First-principles data

Calculations on the reaction B-N + HBr → B-Br + H-N of one molecule with one B-N bond in amorphous SiBCN with 8% H (modelled as Si28B24N54C8H10) (at one 1.44 Å bond picked as typical, with the attacked B bonded to 2 N and 1 C, and the leaving N to 2 B and 1 Si at angles of 98° and 129° to the bond, at the transition state) with r2SCAN+rVV10 (remark: the glass is a bond-switching model; the attacked bond doesn't fully break) yield a partial charge of the attacked boron from Bader analysis of 2.06 e, a Bader charge on the leaving N atom of -2.19 e, a net atomic charge of the molecule's Br from Bader analysis of -0.28 e and a Bader charge on the transferred H atom of 0.26 e.
With rev-vdW-DF2//r2SCAN+rVV10, we obtain for the etch step (*O)3Si(OCH3) + HF(g) + H2O(g) → (*O)3SiF + CH3OH(g) + H2O(g) (HF replacing OCH3, with H2O as the proton's relay) on α-cristobalite SiO2(101) with 4.9 OCH3 per nm² (lateral cell size: 1.63 nm²) (remark: not checked against measurements) a simultaneous adsorption energy of both reactant molecules (below zero when bound) of -1.11 eV, a net energy change from isolated reactants to isolated products of -0.12 eV, a ΔE_rxn (separated reactants → separated products, best site found) of -0.24 eV, a relative energy of the adsorbed product state (separated reactants = 0) of -0.25 eV and a desorption energy E_des of both gas-phase products of 0.13 eV.
Calculations on Re substituting for Si in β-Si3N4 (charge +2, spin 1/2, about Cs symmetry, nucleus: Si with 4 N at 1.71 to 1.77 Å, 3.05 Å from the atom with the most spin) with DD-PBE0 on HSE06 geometries (remark: the isotropic part lacks core polarization) yield an A_iso(²⁹Si) of -35.4 MHz and an anisotropic ²⁹Si hyperfine constant b (A∥ = a + 2b) of -2.82 MHz.
With r2SCAN on HSE06 geometries, we obtain for the vacancy–Ta complex (Vac_O–Ta_Hf) in ordered Hf0.5Zr0.5O2 (space group #7) (polar orthorhombic phase, Hf and Zr in alternate (001) planes, charge 0, spin 1/2, on the O site with 2 Hf and 2 Zr at a mean 2.19 Å, about C1 symmetry, nucleus: Zr with 6 O at 2.07 to 2.36 Å, 3.27 Å from the atom with the most spin) a spin density integrated over the atom's Voronoi cell of 0.072 electrons.
Calculations on the recoil ejection of Cl from the surface of initially bare NiAl(110), then modified (added Cl: 8.7 per nm²) (kick along the outward normal to the Cl atom, which has 1 Cl-Ni and 2 Cl-Al bonds to the surface and is outermost, 0.92 nm² cell at 0 K) with PBEsol on r2SCAN geometries (remark: not checked against measurements) yield an E_removal (neutral Cl to infinite separation, unrelaxed) of 3.83 eV.
With RPBE on r2SCAN geometries, we obtain for the recoil ejection of HfF from the surface of hydroxylated monoclinic HfO2(001), with 7.6 bridging OH per nm², then modified (OH replaced by F: 5.7 per nm²) (HfF (bridging ligands included) kicked normal to and out of the surface, 4 Hf-O, 1 Hf-F and 1 F-Hf bonds to the surface, Hf lying 1.16 Å below the top atom, 1.06 nm² lateral cell, 0 K) (remark: not checked against measurements) an unrelaxed removal energy of neutral HfF (all atoms fixed) of 18.04 eV.
With r2SCAN meta-GGA, we obtain for an O atom (bonded to 3 Ga; 3.57 Å from the defect) at an O vacancy holding one H (charge -1; as H on metal; the missing O was bonded to 3 Ga; nearest metals Ga at 2.0 Å, Ga at 2.0 Å, Ga at 2.6 Å, Ga at 2.7 Å and Ga at 3.0 Å) in Ga2O3 in the amorphous state (remark: not checked against measurements; a learned potential made the glass; metals trap two of the electrons; without the cell's charged background, about 0.2 eV higher per unit of positive charge; with the core hole its sign may differ) an initial-state contribution to the O 1s binding energy shift from the average over O atoms in the defect-free film of -0.19 eV and an initial-state oxygen 1s core-electron binding energy minus that of the same atom without the defect of -0.05 eV.
Calculations on an interstitial N atom in NbAl3 (space group #139) (energetically preferred site, N with 5 Al and 1 Nb neighbors) with r2SCAN meta-GGA yield a minimum N-Al distance of 1.96 Å, a minimum N-Nb distance of 2.18 Å and a separation of the nitrogen atom from the closest ideal N-neighboring aluminum lattice site of 1.92 Å.
Calculations on an O atom (bonded to 1 Ga and 3 Zn; 3.23 Å from the defect) at an O vacancy (charge +2; the missing O was bonded to 1 Ga and 3 Zn; nearest metals Zn at 2.3 Å, Zn at 2.8 Å, Zn at 3.3 Å, Zn at 3.3 Å and Zn at 3.6 Å) in amorphous Ga-Zn oxide (Ga:Zn = 1:2) with r2SCAN meta-GGA (remark: not checked against measurements; a learned potential made the glass; includes a lasting rearrangement of the glass; without the cell's charged background, about 0.2 eV higher per unit of positive charge; with the core hole its sign may differ) yield an initial-state contribution to the O 1s binding energy shift from the average over O atoms in the defect-free film of 0.04 eV and an initial-state oxygen 1s core-electron binding energy minus that of the same atom without the defect of 0.14 eV.
With r2SCAN on r2SCAN+rVV10 geometries, we obtain for a Si atom (bonded to Cl and Si, and to Al of the surface) of intact adsorbed Si2Cl6 on clean Al(111) surface (surface coverage 0.91 nm⁻²) (remark: partly dissociated, with a bond stretched by over 18%; at best metastable, as a reacted form is lower) a ground-state q_Bader(Si) of 0.81 e, a Bader charge of Si with the core hole (hole charge included) of 0.19 e and an increase in the adsorbate's Bader electron population with the core hole (an overestimate of the charge transfer) of 0.71.
Calculations on the La–Ga complex (La_Zr–Ga_Zr) in monoclinic ZrO2 (space group #14) (ground-state configuration in each charge state) with HSE06 hybrid DFT (remark: not checked against measurements) yield a lowest eigenvalue of the elastic dipole tensor in charge state -2, with the Fermi level at the VBM (positive for lattice expansion) of 4.5 eV, an elastic dipole tensor, middle principal component, q = -2, E_F at VBM, positive if the defect expands the lattice of 10.4 eV and an elastic dipole tensor, max. principal value (q = -2, E_F at VBM, > 0 for expansion) of 26.2 eV.
With ωB97X-D3(BJ), we obtain for gaseous quartet Rh(C2H5)F5 (remark: a species has a lower, rearranged form; a species is a high-lying quartet, not what would really form) a dipole moment μ of 7.26 D.
With LAK on r2SCAN geometries, we obtain for an In atom (neighbours O at 2.15, 2.17, 2.17, 2.18, 2.26 and 2.37 Å; nearest metal Zn at 2.96 Å; 7.48 Å from the defect) at an O vacancy holding one H (charge 0; as H on metal; the missing O was bonded to 2 In and 2 Zn; nearest metals In at 2.0 Å, Zn at 2.1 Å, Zn at 2.3 Å, In at 2.6 Å and Zn at 2.7 Å) in a-In-Zn-O (cation ratio In:Zn = 1:3) (remark: not checked against measurements; a learned potential made the glass; it may ionize in a larger cell; the isotropic part lacks core polarization; this form is never the stable one in HSE06) a ¹¹⁵In hyperfine tensor average (A_xx + A_yy + A_zz)/3 of 65.2 MHz, a principal value of A(¹¹⁵In) with the smallest magnitude of 64.9 MHz, a principal ¹¹⁵In hyperfine coupling constant of intermediate magnitude of 65.2 MHz and a ¹¹⁵In HFCC (largest-magnitude principal component) of 65.5 MHz.
With HISS, we obtain for W on Ga's site near the interface of amorphous Al2O3 on β-Ga2O3(-201) (7.0 Å from interface 1 on the β-Ga2O3 side) (remark: one site in one model; shallow levels aren't counted) a stable defect charge with Fermi energy at the valence band top of β-Ga2O3 of 3 e and a preferred charge state for Fermi level at CBM (β-Ga2O3) of 0.00 e.
Calculations on inward migration of atomic oxygen at the (111) surface of palladium (1.7 O/nm², most stable site at depth ≤ 2.15 Å → most stable site at 2.15–4.3 Å depth) with BEEF-vdW on rescaled rev-vdW-DF2 geometries (remark: not checked against measurements; not the effective barrier, as the route passes a lower minimum that would trap the atom) yield a transition-state energy relative to the initial state, excluding zero-point energy of 0.95 eV.
With HSE06 hybrid DFT, we obtain for Ga at the Si site near the Si3N4-on-GaN polar-face interfaces (depth 5.6 Å in a-Si3N4 from interface 1 with the Ga face (0001) of GaN, site with 4 N neighbours) (remark: one site in one model; this method missed its lab check) a one third of the trace of the 14N hyperfine tensor A, atom with the most spin, charge state 0 of 62.0 MHz.